Calculated properties

formula, symmetry, functional, ΔE_f [eV per atom]
tetragonal NpGa6, No. 125, DFT-r2SCAN, -0.26
orthorhombic KGeTaO5, No. 33, HSEsol, -2.45
LiTlAlF5, Pc, DFT-r2SCAN, -3.19
orthorhombic PaSiN3, No. 62, DFT-r2SCAN, -1.37
rhombohedral KNa2Ag2F5, No. 166, r2SCAN+U, -2.21
monoclinic ordered Rb0.5K0.5BaF3, No. 11, DFT-r2SCAN, -3.63
monoclinic ordered K1.5Li0.5PdO3, No. 12, DFT-PBE, -1.04
triclinic BeAl2VO6, No. 2, r2SCAN+U, -2.99